Calculated properties

compound  space group  case  functional  remark  result
pristine (111) facet of Al  -  ordered monolayer of the carboxylic acid C12H24O3 (R-COOH → RCOO* + ½ H2, R = 11-hydroxyundecyl), coverage 3.63 molecules nm⁻², 1 per surface cell  rev-vdW-DF2  this kind of calculation missed its lab check; such tilts were far too large  inclination of the molecular tails to the surface normal 49 degrees
reaction Rh(cod)(Cp)* → Rh(Cp)* + cod* on Rh(211) precovered with 11.2 H per nm²  -  1.78 nm² cell, cod: 1,5-cyclooctadiene  optB88-vdW//rev-vdW-DF2  the same calculation in rev-vdW-DF2 missed its lab check on clean surfaces' barriers; an adsorbate's ring lies on the surface, and has nearly left its metal; DFT didn't follow the whole path  forward barrier E$_a$,fwd, referenced to the adsorbed reactant 1.93 eV
amorphous In-Ga mixed oxide with a molar In-to-Ga ratio of 1:2  -  O atom (neighbours Ga at 1.82 Å (which has 4 O), Ga at 1.84 Å (4 O); 3.78 Å from the defect) at an O vacancy (charge 0; the missing O was bonded to 2 In and 1 Ga; nearest metals In at 1.6 Å, Ga at 1.8 Å, In at 2.7 Å, Ga at 3.0 Å and Ga at 3.3 Å), smeared by 1 eV, energy axis anchored to the peak position measured for ZnO  r2SCAN with a full core hole  not checked against measurements; a learned potential made the glass  maximum cross-section σ$_{max}$ of the 1st of 3 O K-edge absorption peaks 0.94 Mb; X-ray absorption cross-section σ at the 2nd of 3 O K-edge peaks 0.96 Mb; O K-edge XANES peak cross-section (peak 3 of 3) 0.35 Mb
low quartz (silica)  -  carbon-fluorine pair (C$_{\mathrm{Si}}$–F$_{\mathrm{O}}$), total magnetization (μB): 1 for q = 0, 0 for q = -1, metastable minimum for q = -1  r2SCAN meta-GGA  it has rearranged away from the named sites; such barriers missed their lab check, and real ones can be far lower  ΔE$_b$ for electron capture, q = 0 (classical, from potential energy curves along the configuration coordinate) 0.09 eV; electron capture barrier from Marcus theory (initial charge state 0) 0.09 eV; hole capture barrier from Marcus theory (initial charge state -1) 1.86 eV
MgZnO2 (Pmc21) with Sb on 6.25% of the Zn sites (1.3×10²¹ cm⁻³)  -  ordered alloy, periodic array of neutral dopants, at the undoped r2SCAN lattice, site symmetry m, no spin-orbit coupling  r2SCAN meta-GGA  the same calculation in HSE06 missed its lab check; another form is close in energy, and other methods may prefer it  Burstein–Moss shift of the undoped host at the same electron concentration in the rigid-band approximation 1.109 eV; Drude effective mass of the dopant-free host with as many conduction electrons, modelled with rigid bands 0.506 m₀; unscreened free-carrier plasma energy from rigid filling of the undoped host's conduction bands to the same electron concentration 1.90 eV
the gas-phase dissociative ionization e⁻ + GaMe3(SMe2) → GaMe2(SMe2)⁺ + CH3 + 2 e⁻  -  -  CCSD(T)//ωB97X-D3(BJ)  not checked against measurements  thermochemical threshold at 0 K 8.26 eV
HfC  Fm-3m  Pt migration by the interstitial mechanism  r2SCAN meta-GGA  -  q$_{Bader}$(Pt) at the transition state -0.57 e; Pt magnetic moment at the saddle point 0 μB; saddle-point relaxation volume 28.2 Å³; minimum Pt-C distance at the transition state 1.95 Å; minimum Pt-Hf distance at the transition state 2.24 Å
tungsten carbide (WC)  P$\bar{6}$m2  WC prototype, relaxed (0001)[1$\bar{1}$00] shear at fixed hydrostatic pressure P = 4 GPa, stress and strain referenced to the unsheared crystal at P  RPBE  -  shear component of the Cauchy stress at an imposed shear strain of 15.6% 34.4 GPa; shear component of the Cauchy stress at an imposed shear strain of 17.5% 33.5 GPa; shear component of the Cauchy stress at an imposed shear strain of 21% 30.0 GPa